Calculated properties

cubic V$_6$PtSi [Pm-3] | DFT (r2SCAN) | absorption cross section per unit volume of a small sphere in water from 400 to 700 nm 10 μm²/μm³ | absorption cross section per unit volume of a small sphere in water from 700 to 1350 nm 2.5 μm²/μm³
monoclinic AuIn$_2$ [C2/m] | DFT (r2SCAN) | maximum ρλ over the transport axes 17.7 ×10⁻¹⁶ Ω m²